Within MACE-MPA-0 (machine-learned potential), ZrCu (space group Cm) ((010)-plane biaxial strain: +1.5%) is found to have a volume of 18 Å³ per atom. Within PET-OMat-S (machine-learned potential), Ni$_3$Pt$_2$Fe$_5$ (space group P4/mmm) is found to have a formation energy of -0.1 eV per atom.